2H-aluminum nitride, calcium-for-aluminum substitution, charge 0, spin 1/2, about Cs symmetry, nucleus: N with 4 Al at 1.86 to 1.90 Å, 2.78 Å from the atom with the most spin, mean of 2 alike by DD-PBE0 on HSE06 geometries -> a_iso(¹⁴N) 3.60 MHz, ¹⁴N anisotropic hyperfine constant b (A∥ = a + 2b) 3.31 MHz, ¹⁴N nuclear quadrupole coupling constant -0.08 MHz, spin density integrated over the atom's Voronoi cell 0.057 electrons